Simulation summary

Compound, Symmetry, Theory, Result
marcasite-type NaO2, -, r²SCAN, electron density of states mass 23 m_e; effective density of conduction states at 300 K 2.8e+21 per cm³; distance to the next conduction band of its spin 0.00 eV; hole mass 13 m_e; hole density of states mass 15 m_e; effective density of valence states at 300 K 1.5e+21 per cm³
PmBiO4, C2/c, r²SCAN, electron density of states mass 0.38 m_e; effective density of conduction states at 300 K 6e+18 per cm³; distance to the next conduction band 1.27 eV; hole mass 4.0 m_e; hole density of states mass 4.2 m_e; effective density of valence states at 300 K 2.1e+20 per cm³
C22H28N4O6, P-1, r2SCAN+rVV10, electron density of states mass 4.2 m_e; effective density of conduction states at 300 K 2.1e+20 per cm³; distance to the next conduction band 0.15 eV; hole density of states mass 17 m_e; effective density of valence states at 300 K 1.8e+21 per cm³; distance to the next valence band 0.10 eV
TlLu(SeO4)2, #164, r²SCAN, electron density of states mass 0.66 m_e; effective density of conduction states at 300 K 1.4e+19 per cm³; distance to the next conduction band 1.12 eV; hole mass 12 m_e; hole density of states mass 18 m_e; effective density of valence states at 300 K 1.8e+21 per cm³
RbAtBr4, #15, r2SCAN+rVV10, electron density of states mass 5.5 m_e; effective density of conduction states at 300 K 3.2e+20 per cm³; distance to the next conduction band 0.01 eV; hole mass 2.7 m_e; hole density of states mass 6.3 m_e; effective density of valence states at 300 K 4e+20 per cm³
C12H12B2F4N4O, P21, r2SCAN+rVV10, electron density of states mass 8.2 m_e; effective density of conduction states at 300 K 5.9e+20 per cm³; distance to the next conduction band 0.01 eV; hole mass 6.6 m_e; hole density of states mass 7.6 m_e; effective density of valence states at 300 K 5.3e+20 per cm³
CsMoO2(PO4), #70, r²SCAN, electron density of states mass 12 m_e; effective density of conduction states at 300 K 1e+21 per cm³; distance to the next conduction band 0.00 eV; hole mass 18 m_e; hole density of states mass 10 m_e; effective density of valence states at 300 K 8.5e+20 per cm³
Cu2BeGeTe4, #82, r2SCAN+rVV10, electron density of states mass 0.34 m_e; effective density of conduction states at 300 K 5.1e+18 per cm³; distance to the next conduction band 2.15 eV; hole mass 0.40 m_e; hole density of states mass 0.85 m_e; effective density of valence states at 300 K 2e+19 per cm³
Rb2AgH3, #69, r2SCAN+rVV10, electron density of states mass 0.49 m_e; effective density of conduction states at 300 K 8.7e+18 per cm³; distance to the next conduction band 1.28 eV; hole mass 2.3 m_e; hole density of states mass 2.6 m_e; effective density of valence states at 300 K 1.1e+20 per cm³
LiTl3Cr2Cl9, #164, r2SCAN+U, electron density of states mass 0.74 m_e; effective density of conduction states at 300 K 1.6e+19 per cm³; distance to the next conduction band of its spin 0.15 eV; distance to the conduction bottom of the other spin 2.20 eV; hole mass 2.8 m_e; hole density of states mass 3.5 m_e
Cs2CuCl3F, #71, r2SCAN+rVV10, electron density of states mass 4.6 m_e; effective density of conduction states at 300 K 2.5e+20 per cm³; distance to the next conduction band of its spin 4.13 eV; hole mass 2.7 m_e; hole density of states mass 6.8 m_e; effective density of valence states at 300 K 4.4e+20 per cm³
Cs2AlBSe4, #5, r2SCAN+rVV10, electron density of states mass 1.7 m_e; effective density of conduction states at 300 K 5.7e+19 per cm³; distance to the next conduction band 0.58 eV; hole mass 1.7 m_e; hole density of states mass 3.3 m_e; effective density of valence states at 300 K 1.5e+20 per cm³